DFT results

* cubic GaP, antimony-on-gallium substitution (SbGa), charge -1, spin 1/2, about C3v symmetry, nucleus: P with 4 Ga at 2.36 to 2.37 Å, 3.85 Å from the atom with the most spin, mean of 3 alike: PBEsol on HSE06 geometries (remark: the isotropic part lacks core polarization; in a test radical the isotropic part was over 25% off the all-electron value) isotropic ³¹P hyperfine coupling a 56.6 MHz, axial ³¹P hyperfine coupling b (A∥ = a + 2b) 1.70 MHz